1. AlMe2(OiPr) adsorbed on Ge(100)-(2×1), with one H on each dimer atom, coverage 0.78 per nm², intact: ωB97M-V//r2SCAN+rVV10 (remark: not checked against measurements; counts from the monomer, though the vapour can be largely dimers; at best metastable, as a reacted form is lower in r2SCAN+rVV10) electronic adsorption energy ΔE_ads, exothermic negative -0.68 eV
2. the gas-phase dissociative electron attachment e⁻ + ZnEt(nBu) → ZnEt⁻ + nBu: r2SCAN-D4//ωB97X-D3(BJ) (remark: not checked against measurements) thermochemical onset at 0 K 1.95 eV
3. amorphous In-Ga-Zn oxide (In:Ga:Zn = 5:1:3), O atom (neighbours In at 2.06 Å (which has 6 O), In at 2.08 Å (5 O), In at 2.09 Å (5 O), In at 2.46 Å (6 O); 3.97 Å from the defect) at interstitial H (charge -1; as H on metal; nearest metals In at 1.8 Å, In at 2.1 Å, Zn at 2.3 Å, In at 3.2 Å and In at 3.3 Å): r2SCAN ΔSCF (remark: not checked against measurements; a learned potential made the glass; usually not the lowest form at this charge; includes a lasting rearrangement of the glass; without the cell's charged background, about 0.2 eV higher per unit of positive charge) O 1s XPS binding energy shift vs. the mean over O atoms in the defect-free film -0.21 eV
4. *AlBrCl2 → *AlCl2 + *Br on the Al/Sc-terminated Al3Sc(111) facet: rev-vdW-DF2 breaking Al-Br bond distance at the TS 3.35 Å, magnitude of the TS imaginary frequency with the slab atoms held fixed 45 cm⁻¹, total net Bader charge of the adsorbed species in the TS geometry -1.29 e, ZPVE correction to the forward barrier height -0.01 eV